Simulation summary

formula & space group & case & theory & work function [eV] \\
\hline
Y$_3$CoTe & P2$_1$/m, no. 11 & (0 1 0) facet, 11.6 Å film & DFT-HSE06 & 2.81 \\